| Compound | Symmetry | Method | Result |
|---|---|---|---|
| cubic WFe4Zn | #216 | r2SCAN meta-GGA | Im ε_inter at ħω = 0.5 eV 64; Im ε_inter at ħω = 0.75 eV 60; Im ε_inter at ħω = 1 eV 55; Im ε_inter at ħω = 1.25 eV 39; Im ε_inter at ħω = 1.5 eV 38; Im ε_inter at ħω = 2 eV 24 |
| tetragonal BaAg2SbAs | #129 | r2SCAN+rVV10 | interband ε2 averaged over 800–2500 nm 20 |
| hexagonal La3NiPt2Zn3 | #189 | r2SCAN meta-GGA | La 5d PDOS at EF (states/eV/La atom) 0.99; La 4f PDOS at EF (states/eV/La atom) 0.13; Ni 3d PDOS at EF (states/eV/Ni atom) 0.59; Pt 5d PDOS at EF (states/eV/Pt atom) 0.15; Zn 3d PDOS at EF (states/eV/Zn atom) 0.008 |
| triclinic NiCo5O12 | #2 | r2SCAN+U+rVV10 | effective mass of electrons in the layer plane 2.9 mₑ; m*_DOS (electrons) 5.7 mₑ; conduction band effective density of states Nc at 300 K 3.4e+20 cm⁻³; energy offset of the next same-spin conduction band 0.02 eV; mh* 2.3 mₑ; in-plane hole effective mass 2.8 mₑ |
| Sc5Si2S2 | Cmce | r2SCAN meta-GGA | net magnetic moment μ 0.21 Bohr magnetons per atom |
| NbCoNiB2 | I-4m2 | r2SCAN meta-GGA | L* (CIELAB colour) 80; CIE a* 2; CIELAB yellow-blue coordinate b* 8; chroma (C*ab) 8 |
| rhombohedral Ra2PbThO6 | #148 | r2SCAN meta-GGA | main component Vzz of the EFG tensor at Ra 5.91 ×10²¹ V/m²; Ra-site field-gradient asymmetry parameter 0.00; main component Vzz of the EFG tensor at Pb 0.79 ×10²¹ V/m²; Pb-site field-gradient asymmetry parameter 0.00; main component Vzz of the EFG tensor at Th 5.19 ×10²¹ V/m²; Th-site field-gradient asymmetry parameter 0.00 |
| rhombohedral YInTeSe | #160 | r2SCAN+rVV10 | bulk/shear modulus ratio 1.92; compressional wave velocity 3.15 km s⁻¹; transverse speed of sound 1.75 km s⁻¹; mean acoustic wave velocity 1.95 km s⁻¹; characteristic Debye temperature Θ 184 K; glass limit of κ_lat 0.37 W m⁻¹ K⁻¹ |